[DFT-HSE06] MgNb2Ni3 [P4/mmm], on the lattice of MgNb2Ir3: density of states N(E) averaged over approximately E_F ± 0.2 eV = 0.816 states/eV per atom
[DFT-PBEsol] tetragonal Pd2CuSn [I4/mmm], -1.5% biaxial strain in the (010) plane: density of states N(E) averaged over approximately E_F ± 0.2 eV = 0.399 states/eV per atom, Fermi velocity averaged over the Fermi surface = 7.552 10⁵ m/s, strain energy E_s = 3.641 meV/atom, average in-plane stress (tensile positive) = -2.249 GPa
[DFT (LDA)] tetragonal Ti4IrCu3 [P4mm]: density of states N(E) averaged over approximately E_F ± 0.2 eV = 0.713 states/eV per atom
[r2SCAN+D3(BJ)] rhombohedral Ba2CuZn [R3m], at 3 GPa: density of states N(E) averaged over approximately E_F ± 0.2 eV = 0.790 states/eV per atom, Fermi velocity averaged over the Fermi surface = 3.930 10⁵ m/s
[DFT-HSE06] YTiB4 [P6/mmm], on the lattice of YZrB4: density of states N(E) averaged over approximately E_F ± 0.2 eV = 0.219 states/eV per atom
[LAK] ScRhCuSi [F-43m], on the lattice of ScRhCuAl: density of states N(E) averaged over approximately E_F ± 0.2 eV = 0.524 states/eV per atom, Fermi velocity averaged over the Fermi surface = 4.445 10⁵ m/s
[HISS] B2 VRu [Pm-3m], +4.5% uniaxial strain along [111]: density of states N(E) averaged over approximately E_F ± 0.2 eV = 0.878 states/eV per atom, Fermi velocity averaged over the Fermi surface = 5.102 10⁵ m/s, strain energy E_s = -5.930 meV/atom, tension-positive uniaxial stress = 4.069 GPa
[DFT-r2SCAN] rhombohedral Sr2Ir3Au [R-3m]: density of states N(E) averaged over approximately E_F ± 0.2 eV = 0.892 states/eV per atom, ħω_p (directional average) = 3.421 eV, intraband plasma frequency ω_p (E ∥ ab) = 3.744 eV, Drude plasma energy ħω_p along the c axis = 2.659 eV, ρ × λ (directional average) = 14.54 10⁻¹⁶ Ω m², resistivity–mean free path product in the basal plane = 12.74 10⁻¹⁶ Ω m²
[DFT-PBEsol] rhombohedral BePb3S3Se [R3m]: density of states N(E) averaged over approximately E_F ± 0.2 eV = 0.067 states/eV per atom
[HISS] TiCrN [P4/nmm]: density of states N(E) averaged over approximately E_F ± 0.2 eV = 0.341 states/eV per atom
[DFT-HSE06] tetragonal Sn2C [I-4m2]: density of states N(E) averaged over approximately E_F ± 0.2 eV = 0.271 states/eV per atom
[WC] cubic Na2AgSn [F-43m]: density of states N(E) averaged over approximately E_F ± 0.2 eV = 0.388 states/eV per atom, Fermi velocity averaged over the Fermi surface = 7.047 10⁵ m/s
[rev-vdW-DF2] monoclinic HfV4 [C2/m]: density of states N(E) averaged over approximately E_F ± 0.2 eV = 1.371 states/eV per atom
[optB88-vdW] hexagonal Mo4AlSnC2 [P-6m2], on the lattice of Nb4AlSnC2: density of states N(E) averaged over approximately E_F ± 0.2 eV = 0.759 states/eV per atom
[optB88-vdW] hexagonal TaRu5 [P-62m]: density of states N(E) averaged over approximately E_F ± 0.2 eV = 1.086 states/eV per atom
[MS1] Hf2BiN [P63/mmc]: density of states N(E) averaged over approximately E_F ± 0.2 eV = 0.464 states/eV per atom
[HISS] α′-Ag3In [Pm-3m], +1.12% shear strain between [001] and [110]: density of states N(E) averaged over approximately E_F ± 0.2 eV = 0.233 states/eV per atom, Fermi velocity averaged over the Fermi surface = 14.91 10⁵ m/s, strain energy E_s = 0.390 meV/atom, shearing stress (τ) = 0.622 GPa
[optB86b-vdW] rhombohedral W2GaC [R3m], +2.4% biaxial strain in the (0001) plane: density of states N(E) averaged over approximately E_F ± 0.2 eV = 0.592 states/eV per atom, Fermi velocity averaged over the Fermi surface = 4.900 10⁵ m/s
[DFT-HSE06] tetragonal TaRuRh2 [P4/mmm]: density of states N(E) averaged over approximately E_F ± 0.2 eV = 0.472 states/eV per atom, Fermi velocity averaged over the Fermi surface = 6.544 10⁵ m/s, modulus of rigidity (Hill average) = 179.3 GPa, Young's modulus (Voigt–Reuss–Hill average) = 449.1 GPa, elastic constant C11 = 461.4 GPa, elastic constant C12 = 251.2 GPa
[PBEsol+SOC] tetragonal Pb2Fe2OS2F2 [I4/mmm]: density of states N(E) averaged over approximately E_F ± 0.2 eV = 0.452 states/eV per atom, largest local spin magnetic moment μ_spin = 3.329 μ_B, largest single-atom μ_orb (magnitude) = 0.052 μ_B
[rSCAN] orthorhombic Sc2Si3 [Imm2], on the lattice of Y2Si3: density of states N(E) averaged over approximately E_F ± 0.2 eV = 0.382 states/eV per atom
[DFT (LDA)] tetragonal MgNi2Al [P4/mmm]: density of states N(E) averaged over approximately E_F ± 0.2 eV = 0.512 states/eV per atom, Fermi velocity averaged over the Fermi surface = 5.404 10⁵ m/s
[vdW-DF3-opt1] tetragonal PdSe [P4_2/mmc], at 3 GPa: density of states N(E) averaged over approximately E_F ± 0.2 eV = 0.319 states/eV per atom, Fermi velocity averaged over the Fermi surface = 2.755 10⁵ m/s
[DFT-HSE06] orthorhombic RuMo3CN [Imm2], on the lattice of TiMo3CN: density of states N(E) averaged over approximately E_F ± 0.2 eV = 0.385 states/eV per atom
[DFT (LDA)] hexagonal Ti4GeC2S [P-6m2], on the lattice of Hf4GeC2S: density of states N(E) averaged over approximately E_F ± 0.2 eV = 0.500 states/eV per atom
[DFT-HSE06] orthorhombic Pd4ZnCuAl2 [Cmmm]: density of states N(E) averaged over approximately E_F ± 0.2 eV = 0.274 states/eV per atom
[DFT-r2SCAN] cubic CuAl3 [Pm-3m], on the lattice of TiAl3: density of states N(E) averaged over approximately E_F ± 0.2 eV = 0.346 states/eV per atom, Fermi velocity averaged over the Fermi surface = 12.66 10⁵ m/s, ħω_p (directional average) = 10.58 eV, ρ × λ (directional average) = 6.258 10⁻¹⁶ Ω m²
[DFT (LDA)] tetragonal BaPdGe3 [I4mm], at 2 GPa: density of states N(E) averaged over approximately E_F ± 0.2 eV = 0.358 states/eV per atom
[DFT-HSE06] Nb2TiMo4 [R3m]: density of states N(E) averaged over approximately E_F ± 0.2 eV = 0.690 states/eV per atom
[SCAN+rVV10] hexagonal SrAg5 [P6/mmm], +3% biaxial strain in the (11-20) plane, other dimensions held: density of states N(E) averaged over approximately E_F ± 0.2 eV = 0.382 states/eV per atom, strain energy E_s = 18.50 meV/atom, average in-plane stress (tensile positive) = 4.785 GPa
[optB88-vdW] tetragonal CoNi2 [I4/mmm]: density of states N(E) averaged over approximately E_F ± 0.2 eV = 1.044 states/eV per atom, Fermi velocity averaged over the Fermi surface = 3.252 10⁵ m/s, spin polarisation in the vicinity of the Fermi level = -70.51 %, largest local spin magnetic moment μ_spin = 1.690 μ_B
[TASK] Ti2VSi3 [Amm2]: density of states N(E) averaged over approximately E_F ± 0.2 eV = 0.499 states/eV per atom